Q: What does PET-OMAD-S+D3(BJ) (machine-learned potential) give for Sc5AuS8 in F-43m (remark: without LO-TO splitting)?
A: The maximum zone-center phonon frequency (no LO-TO splitting) is 400 cm^-1.

Task: estimate the PET-OMAD-S (machine-learned potential) result for PbSiGe6 in I-4 (+3% biaxial strain in the (001) plane) (remark: without LO-TO splitting).
Answer: maximum zone-center phonon frequency (no LO-TO splitting) 332 cm^-1

Q: What does PBEsol give for YAuC2 in Amm2 (remark: doubtful: it relaxed to a cell whose proportions differ from the given one's by over 8%; without LO-TO splitting)?
A: The maximum zone-center phonon frequency (no LO-TO splitting) is 1296 cm^-1.

Q: What does PET-OMat-S (machine-learned potential) give for SrBe2P2 in I4/mmm (remark: without LO-TO splitting)?
A: The maximum zone-center phonon frequency (no LO-TO splitting) is 558 cm^-1.